Calculated properties

Calculations on cubic TaNiBa2O6 (space group Fm-3m) with r2SCAN+U yield a maximum spin polarization of the current over all directions of 0.0 %, a maximum altermagnetic splitting ΔE_max of 0.00 eV and an average AM spin splitting of 0.000 eV.

With r2SCAN+U, we obtain for monoclinic CrFeO4F (space group C2/c) a maximum spin polarization of the current over all directions of 0.0 %, a maximum altermagnetic splitting ΔE_max of 0.00 eV, an average AM spin splitting of 0.000 eV and an energy by which the lowest altermagnetic ordering is favored over its best non-AM competitor of -1.4 meV per magnetic atom.

With DFT (r2SCAN), we obtain for orthorhombic Cu2CaO3 (space group Pmmn) a maximum spin polarization of the current over all directions of 0.0 %, a maximum altermagnetic splitting ΔE_max of 0.00 eV and an average AM spin splitting of 0.000 eV.

Calculations on monoclinic FeLa2CaO6 (space group C2/m) with r2SCAN+U yield a maximum spin polarization of the current over all directions of 0.0 %, a maximum altermagnetic splitting ΔE_max of 0.00 eV and an average AM spin splitting of 0.000 eV.

Calculations on monoclinic Cr3KO8 (space group C2/m) with r2SCAN+U yield a maximum spin polarization of the current over all directions of 0.0 %, a maximum altermagnetic splitting ΔE_max of 0.00 eV and an average AM spin splitting of 0.000 eV.

Calculations on Mn2O3(OH) (space group P21) with r2SCAN+U yield a maximum spin polarization of the current over all directions of 0.0 %, a maximum altermagnetic splitting ΔE_max of 0.00 eV, an average AM spin splitting of 0.000 eV and an energy by which the lowest altermagnetic ordering is favored over its best non-AM competitor of -47.2 meV per magnetic atom.

Calculations on Li2Co3MnO8 (space group R-3m) with r2SCAN+U yield a maximum spin polarization of the current over all directions of 0.0 %, a maximum altermagnetic splitting ΔE_max of 0.00 eV and an average AM spin splitting of 0.000 eV.

With r2SCAN+U, we obtain for inverse trirutile Mn2TeO6 (space group P42/mnm) a maximum spin polarization of the current over all directions of 0.0 %, a maximum altermagnetic splitting ΔE_max of 0.00 eV, an average AM spin splitting of 0.000 eV and an energy by which the lowest altermagnetic ordering is favored over its best non-AM competitor of -103.0 meV per magnetic atom.

With r2SCAN+rVV10, we obtain for Mn4SnTe5 (space group C2221) a maximum spin polarization of the current over all directions of 0.0 %, a maximum altermagnetic splitting ΔE_max of 0.00 eV, an average AM spin splitting of 0.000 eV and an energy by which the lowest altermagnetic ordering is favored over its best non-AM competitor of -2.3 meV per magnetic atom.

Calculations on columbite-type nickel(II) niobate with r2SCAN+U yield a maximum spin polarization of the current over all directions of 0.0 %, a maximum altermagnetic splitting ΔE_max of 0.00 eV, an average AM spin splitting of 0.000 eV and an energy by which the lowest altermagnetic ordering is favored over its best non-AM competitor of 0.0 meV per magnetic atom.

Calculations on Mn2Fe3F15 (space group C2/c) with r2SCAN+U yield a maximum spin polarization of the current over all directions of 0.0 %, a maximum altermagnetic splitting ΔE_max of 0.00 eV, an average AM spin splitting of 0.000 eV and an energy by which the lowest altermagnetic ordering is favored over its best non-AM competitor of -1.8 meV per magnetic atom.

With DFT (r2SCAN), we obtain for orthorhombic FeZrP (space group Pnma) a maximum spin polarization of the current over all directions of 5 %, a maximum altermagnetic splitting ΔE_max of 0.36 eV, an average AM spin splitting of 0.076 eV and an energy by which the lowest altermagnetic ordering is favored over its best non-AM competitor of 73.3 meV per magnetic atom.

With r2SCAN+U, we obtain for monoclinic FeMg3O4 (space group C2/m) a maximum spin polarization of the current over all directions of 0.0 %, a maximum altermagnetic splitting ΔE_max of 0.00 eV and an average AM spin splitting of 0.000 eV.

With r2SCAN+U+rVV10, we obtain for monoclinic CrFeRb2Br6 (space group Cc) a maximum spin polarization of the current over all directions of 0.0 %, a maximum altermagnetic splitting ΔE_max of 0.00 eV, an average AM spin splitting of 0.000 eV and an energy by which the lowest altermagnetic ordering is favored over its best non-AM competitor of -6.5 meV per magnetic atom.

Calculations on orthorhombic Cr2CsF6 (space group Imma) with r2SCAN+rVV10 yield a maximum spin polarization of the current over all directions of 0.0 %, a maximum altermagnetic splitting ΔE_max of 0.00 eV, an average AM spin splitting of 0.000 eV and an energy by which the lowest altermagnetic ordering is favored over its best non-AM competitor of -23.3 meV per magnetic atom.

Calculations on monoclinic TiKF3 (space group C2/m) with r2SCAN+U yield a maximum spin polarization of the current over all directions of 0.0 %, a maximum altermagnetic splitting ΔE_max of 0.00 eV, an average AM spin splitting of 0.000 eV and an energy by which the lowest altermagnetic ordering is favored over its best non-AM competitor of -3.3 meV per magnetic atom.